Calculations on CaF₂ (calcium fluoride) (space group Fm3̄m) (fluorite-type structure, in tension along [100], other stresses relaxed) with r2SCAN (remark: not checked against measurements; approximate; only a few wavevectors were tested) yield an ideal strength (true stress, limited by phonon instability) of 14.1 GPa and a tensile engineering strain at first instability of 10.3 %.